Computed values

Formula; Symmetry; Case; Functional; Remark; Result
a-InGaZnO (In:Ga:Zn = 5:1:3); -; O atom (bonded to 2 In and 1 Zn at 1.84 to 2.12 Å), sample 6, generated by quenching, no defect introduced; HSE06 on r2SCAN geometries; "such values missed their lab check; a learned potential made the glass"; quadrupole coupling C_Q of ¹⁷O 5.27 MHz
hafnon (hafnium orthosilicate); -; Se_O, under the most favourable growth conditions for the dopant, Δμ_Se = 0 eV and Δμ_O = -3.5 eV relative to the elemental phases; r2SCAN with HSE06 band edges; not checked against measurements; formation energy with Fermi level in mid gap 3.96 eV
β-Si3N4(0001) with respective NH2 and NH surface densities of 6.0 and 6.0 nm⁻²; -; reaction N-H* + Mg(EtCp)2 → N-Mg(EtCp)* + EtCpH (first ligand exchange), slab area 1.50 nm² per cell; rev-vdW-DF2//r2SCAN+rVV10; "not checked against measurements; a ligand has slipped in that state"; adsorption energy before reaction (negative if bound) -0.71 eV
the reaction Mo((CH3)3CN)2(N(CH3)2)2* → Mo((CH3)3CN)2(N(CH3)2)* + N(CH3)2* on Mo(321) precovered with 16.2 B per nm²; -; 1.67 nm² cell; harmonic transition-state theory on r2SCAN+rVV10//rev-vdW-DF2; "the same calculation in rev-vdW-DF2 missed its lab check on clean surfaces' barriers; an adsorbed state may be short-lived; may be too fast, as any rise to the separated fragments isn't counted"; "log10 of the forward rate constant in s⁻¹ (200 °C) 11.0; log10 of the forward rate constant in s⁻¹ (300 °C) 11.4; log10 of the forward rate constant in s⁻¹ (400 °C) 11.7"
niobium diboride; P6/mmm, #191; Ni_Nb; RPBE on r2SCAN geometries; not checked against measurements; solution energy (against bulk Ni and bulk Nb) 1.83 eV
a-InGaZnO (In:Ga:Zn = 1:4:1); -; "O atom (bonded to 2 Ga and 1 Zn; 3.55 Å from the defect) at interstitial H (charge -1; as a hydroxyl; nearest metals Zn at 2.4 Å, Ga at 2.4 Å, Ga at 2.4 Å, Ga at 2.5 Å and Ga at 2.7 Å)"; r2SCAN; "not checked against measurements; a learned potential made the glass; metals trap two of the electrons, and in HSE06 such forms are almost never as stable as charge +1; includes a lasting rearrangement of the glass; without the cell's charged background, about 0.2 eV higher per unit of positive charge; with the core hole its sign may differ"; "initial-state O 1s binding-energy shift (relative to its element's mean in the defect-free film) 0.00 eV; initial-state O 1s binding-energy shift (relative to the same atom without the defect) -0.07 eV"
Ir(CH2CHCH2)(CO)3* → Ir(CH2CHCH)(CO)3* + H* on Ir(211) already carrying 7.7 × 10¹⁴ O adatoms/cm²; -; cell cross-section 1.82 nm^2; harmonic transition-state theory on r2SCAN+rVV10//rev-vdW-DF2; "the same calculation in rev-vdW-DF2 missed its lab check on clean surfaces' barriers; an adsorbed state may be short-lived; it may split as it lands; a lower path, on which other bonds change too, may exist; the path may rise further; only an estimate, as no saddle converged; may be too fast, as any rise to the separated fragments isn't counted"; "log10 of the forward rate constant in s⁻¹ (200 °C) 5.4; log10 of the forward rate constant in s⁻¹ (300 °C) 6.6; log10 of the forward rate constant in s⁻¹ (400 °C) 7.5"
am-InGaZnO4 with a surface OH concentration of 6.9 per nm²; -; "surface O atom (bonded to Ga and In, and to Zn of the adsorbate; 0.4 Å below the adsorbate-free surface's top heavy atom; one of 2 alike) beside the adsorbed product of the step O-H* + O-ZnEt* → (O)2Zn* + C2H6 (earlier: ZnEt2 binds at O-H and loses Et as C2H6), adsorbed at an areal density of 0.86/nm²"; r2SCAN on r2SCAN+rVV10 geometries; "one small patch, and a learned potential made the glass; the surface is metastable, as it has a lower form; the product may have lower forms"; "Bader charge of O (ground state) -1.21 e; Bader charge of O (with the core hole, counting its charge) -0.75 e; range of the initial-state O 1s shifts over the like atoms (highest less lowest) 0.33 eV"
a-ZrO2/a-Al2O3 stack; -; "O atom (bonded to 3 Al at 1.81 to 1.83 Å; 2.4 Å from the defect's centre; 3.9 Å into the amorphous Al2O3 from the other interface) at an O vacancy (charge 0; 5.2 Å into the amorphous Al2O3 from the interface) in a stack"; HSE06; one small model of the interface; intrinsic-atomic-orbital (IAO) charge of O (ground state) -0.89 e
an adlayer of Me-amd on Al-terminated Ni2Al3(10-11); -; 1.93 nm² cell, Me-amd: N,N'-dimethylacetamidinate; RPBE//rev-vdW-DF2; not checked against measurements; mean formation energy per adsorbate (3.6 per nm², against CH4(g), NH3(g) and H2(g)) 4.74 eV
bilayer of GaSe-type In2SSe (S-In-In-Se from the bottom) in AbbA BaaB stacking; -; stacking written from the bottom layer up, anion sites capitalized; r2SCAN+rVV10; -; "interlayer spacing between the facing atomic planes 3.109 Å; interlayer shear mode of rigid layers 13.1 cm-1; interlayer breathing mode of rigid layers 25.3 cm-1"
a-InGaZnO (In:Ga:Zn = 2:3:1); -; "Ga atom (bonded to 4 O; 3.82 Å from the defect) at an O vacancy holding one H (charge +1; as H on metal; the missing O was bonded to 1 In and 2 Ga; nearest metals Ga at 1.8 Å, In at 1.9 Å, Ga at 2.8 Å, Ga at 3.3 Å and Ga at 3.4 Å)"; LAK on r2SCAN geometries; "such values missed their lab check; a learned potential made the glass"; quadrupole coupling C_Q of ⁷¹Ga 27.0 MHz
orthorhombic (Pca2_1) Hf0.5Zr0.5O2(111) ferroelectric capacitor with Ru(0001) electrodes at zero bias; -; 6-cation-plane ordered-alloy film, hcp Ru electrodes strained to the film's in-plane lattice, abrupt monodomain model, P referenced to cubic fluorite, top electrode's interfacial plane replaced by Nb, polarization directed toward the top interface; r2SCAN+rVV10; "not checked against measurements; the film became distorted at an interface"; out-of-plane electric field in the film (negative if it opposes the polarization) -3.7 MV/cm
Ge(111):H, one H on each top Ge atom, after substituting Br for 2.4 H per nm²; -; removal of one surface atom as GeBr(g), 1.25 nm^2 surface supercell; rev-vdW-DF2//r2SCAN+rVV10; "not checked against measurements; an upper bound"; removal energy (at the easiest site found, with any ligands taken from the surface) 4.18 eV
chlorine atom adsorbed on Al-terminated θ-CuAl2(001) precovered with H at 19.2 per nm²; -; cell cross-section 1.46 nm^2; rev-vdW-DF2; the surface itself rearranges; "net Bader charge on the adsorbate -0.79 e; work function change on adsorption -0.23 eV; highest harmonic wavenumber of the adsorbate 307 cm-1"
reaction Ru(PhEt)(chd)* → Ru(chd)* + PhEt* on Ru(10-15) precovered with 11.8 H per nm²; -; 1.69 nm² cell, PhEt: ethylbenzene, chd: 1,3-cyclohexadiene; rev-vdW-DF2; "this method missed its lab check on clean surfaces' barriers; the barrier may be too high, as the path starts above the reactants' lowest state; any barrier to entering the layer is left out"; energy of the transition state relative to the gas-phase reactant -3.36 eV
aqueous-phase silicon–nitrogen bond hydrolysis assisted by NH3 in silicon nitride modeled as the Si(NHSiH3)2(NH2)-NHSiH3 cluster; -; 3 additional explicit H₂O, etchant at 1 mol L⁻¹, associative reaction path; ωB97M-V/C-PCM//B3LYP-D4; "this method missed its lab check; the change with temperature is unreliable; ωB97M-V's Si-N barriers are far below those from measured etch rates"; log10 of the Eyring rate per bond in s⁻¹ (80 °C, 1 mol/L of etchant) -1.3
initially bare bixbyite-type Y2O3(111) after O → 2 Br exchange at 6.2 O sites per nm²; -; reaction O(surface) + 2 HBr(g) → 2 Br(surface) + H2O(g), 1.94 nm^2 surface supercell; rev-vdW-DF2//r2SCAN+rVV10; "not checked against measurements; a rebuilt layer, which a real surface needn't reach"; "mean reaction energy (from zero up to this coverage) -1.80 eV; mean reaction energy (from 4.6 per nm² up to this coverage) -0.44 eV"
HfF4(ads) → HfF3(ads) + F(ads) on HfN(100) with mixed Hf/N termination; -; -; r2SCAN+rVV10//rev-vdW-DF2; this method puts whole depositions too far uphill; reaction energy (each species adsorbed separately) 0.34 eV
Al2O3 on (0001)-oriented GaN; -; "O atom (bonded to 3 Al at 1.73 to 1.90 Å; 4.3 Å from the defect's centre; 2.9 Å into the amorphous Al2O3 from the interface at the Ga face (0001) of GaN) at interstitial H (charge -1; 3.3 Å into the amorphous Al2O3 from the interface at the Ga face (0001) of GaN) in a stack"; HSE06 ΔSCF; "atoms' shifts narrowly missed their lab check; one small model of the interface; the glass has partly ordered; includes a wider rearrangement of the stack"; core-level O 1s binding-energy shift (relative to the mean line inside the amorphous Al2O3 without the defect) -0.73 eV
gaseous SiMe2(NH2); -; name: amidodimethylsilicon; G0W0@ωB97X-D3(BJ)//ωB97X-D3(BJ); not checked against measurements; "binding energy of occupied level 13 (counted from the highest, with levels of like energy grouped) 22.7 eV; binding energy of occupied level 14 (counted from the highest, with levels of like energy grouped) 26.7 eV"
elemental silicon; -; Au_Si–In_Si complex, ground-state structure at each charge state q; DD-r2SCAN; the spin is unsure; "lowest principal value of the elastic dipole (positive if it expands the crystal) (charge 0) 1.6 eV; middle principal value of the elastic dipole (positive if it expands the crystal) (charge 0) 12.4 eV; highest principal value of the elastic dipole (positive if it expands the crystal) (charge 0) 12.4 eV"
the gas-phase ligand exchange Ni(CH2CHCH2)Cp + SiH(CH3)3 → NiHCp + Si(CH2CHCH2)(CH3)3; -; -; ωB97M-V//ωB97X-D3(BJ); -; "Eckart tunneling factor at the highest transition state (100 °C, singlet path) 1; Eckart tunneling factor at the highest transition state (200 °C, singlet path) 1; Eckart tunneling factor at the highest transition state (300 °C, singlet path) 1; Eckart tunneling factor at the highest transition state (400 °C, singlet path) 1"
4H-carborundum; -; Si_C–Ti_Si complex, 4H host, -1 charge state, spin-1/2 center at quasi-cubic C and Si sites, symmetry close to Cs; DD-PBE0 on HSE06 geometries; -; "net spin on all the C atoms 0.18 electrons; net spin on all the Si atoms 0.23 electrons; net spin on all the Ti atoms 0.59 electrons"
initially bare W(110), then modified (added H: 21.2 per nm²); -; recoil ejection of H from the surface, kick along the outward normal to the H atom, which has 2 H-W bonds to the surface and is outermost, 0.85 nm² cell at 0 K; r2SCAN molecular dynamics; not checked against measurements; "outward kinetic energy left to the H once it has escaped (estimated after a recoil of 2.985 eV) 0.10 eV; outward kinetic energy left to the H once it has escaped (estimated after a recoil of 4.326 eV) 1.43 eV"
one adsorbed Os atom on an Ag(111) substrate; -; -; RPBE; the same calculation in r2SCAN+rVV10 missed its lab check on barriers; hopping diffusion barrier in the easiest direction 0.033 eV
Re_2 cluster on an h-BN monolayer; -; most stable configuration found, no reaction with the surface; r2SCAN+rVV10; this method missed its lab check; "binding energy per atom against isolated adatoms (positive if bound) 1.84 eV; energy to detach one atom as an isolated adatom 3.68 eV; energy per atom relative to the bulk metal 5.90 eV; binding energy per atom against free atoms (positive if bound) 2.06 eV"
a 4-atom Al cluster on monolayer 1T-SnS2; -; unreacted with the surface; r2SCAN+rVV10; "this method missed its lab check; rests on an intact structure that is metastable against reacting with the surface; the flat form isn't level"; energy of the heaped or upright form less the flat-lying form 0.92 eV
bare θ-TaN(0001), ending in Ta; -; S atom (bonded to 3 Ta of the surface) of reacted EtSH (split into C2H5 (on Ta), S (on Ta) and H (on Ta)), adsorbed at an areal density of 1.12/nm²; r2SCAN ΔSCF on r2SCAN+rVV10 geometries; "its lab check passed, but had no case like this; the surface is metastable, as it has a lower form; other products may be lower"; core-level S 2p3/2 binding energy (from the Fermi level, calibrated to one measured line) 161.45 eV
monoclinic zirconium oxide; P21/c, #14; Cr_Zr, charge -1, spin 3/2, about C1 symmetry, nucleus: Cr with 6 O at 1.93 to 2.23 Å, part of the defect and with the most spin; DD-PBE0 on HSE06 geometries; -; net spin on the atom (in its Voronoi cell) 2.879 electrons
a regular Al-O bond near the interface of Al2O3 on Ge(001); -; 0.9 Å into the amorphous Al2O3 from interface 1, the upper (001) face of Ge against Al2O3, total charge 0, reaction: Al-O + H2O → Al-OH + H-O; HISS; "one path at one site in one model; an end point may not be fully relaxed; the end is hardly a minimum; the path dips below its start; not checked against measurements"; reaction energy (final less initial state) 0.40 eV
AlP:Sn (F-43m, N_Sn = 7.6×10²⁰ cm⁻³, 3.12% of Al sites); -; periodically doped with neutral impurities, r2SCAN cell parameters from before doping, excluding SOC; HSE06 on r2SCAN geometries; not checked against measurements; Fermi level above the conduction band edge 0.354 eV